Computed values

CoPt$_{2}$Ni$_{3}$, (100) thin film, about 13 Å thick (on the ordered crystal's own axes) | PBE | net magnetization 0.80 μ_B/atom
In$_{3}$AlN$_{4}$ (space group Pm, No. 6), Zn$_{Al}$, 1 in 4 | optB86b-vdW (remark: doubtful: it includes the strain energy of another functional's geometry) | substitution energy 4.02 eV
r-BN (space group R3m), sheet, 3 layers | LDA (remark: doubtful) | electron affinity χ 1.77 eV; vs lab value: BN (cubic, F-43m): electron affinity = -0.3 eV
anti-CdI2-type tantalum hemicarbide, (10-10) surface, 10.7 Å film | r2SCAN | WF 3.67 eV
GeIn$_{2}$Te$_{4}$ (space group R3m, No. 160) | r²SCAN+rVV10 | DOS near E$_{F}$ (about ±0.2 eV) 0.214 states/eV per atom
Cu3Au-type Pt$_{3}$Zn, (111) surface, 4.5 Å film | PBEsol | WF 5.41 eV
MnNiTi2O6 (space group R3) | HSE06 (remark: not the ground state) | net magnetization 0.70 μ_B/atom
CaAl$_{2}$Si$_{2}$ (space group P-3m1, No. 164) | PBEsol | DOS near E$_{F}$ (about ±0.4 eV) 0.155 states/eV per atom